First-principles data

compound, space group, case, method, remark, γ_surf [J/m^2]
Hf4Ir2Pd2Sn2SbAs, R3m, (11-23) facet, r2SCAN, may be polar, 1.85
LaThNiCuSi2, P3m1, "(10-12) facet, NSP calculation", r2SCAN, -, 1.28
Ba-Sn-Bi compound BaSn2Bi, R-3m, (01-18) facet, r2SCAN+rVV10, -, 0.59
MgV3O6 (magnesium vanadium oxide), P1, (-111) facet, r2SCAN+U+rVV10, may be polar, 1.26
CoSb2 (cobalt antimonide), P21/c, (010) facet, r2SCAN, -, 0.85
Cu6GaGe (copper gallium germanide), P-6m2, (20-21) facet, r2SCAN, -, 1.30
EuHg7Zn8Se8S8, R3m, (11-23) facet, r2SCAN, -, 0.42
CuMnS2 (copper manganese sulfide), C2/m, (20-1) facet, r2SCAN, -, 0.41
SrPt3O6 (strontium platinum oxide), Immm, (110) facet, r2SCAN, -, 0.60
NbTcTe (niobium technetium telluride), F-43m, (331) facet, r2SCAN, may be polar, 1.75
Ti3O (titanium oxide), P63/mmc, (10-12) facet, r2SCAN, -, 2.15
Nb-Ni-Cu compound NbNi2Cu, I4/mmm, "(001) facet, NSP calculation", r2SCAN, -, 2.56